Computed values

FeNiCu2 (I-4m2, No. 119) was studied in HSE06, where its density of states within about 0.2 eV of the Fermi energy equals 0.183 states/eV per atom, its spin polarization near the Fermi level equals 24.16 % and its highest spin magnetic moment among all atomic sites equals 3.521 μ_B.
Within r²SCAN, Li2O (Pnma) (+1% uniaxial strain along [010], other dimensions held) is found to have a strain-induced change in total energy of 0.394 meV per atom and a σ_uniaxial (tensile > 0) of 1.647 GPa.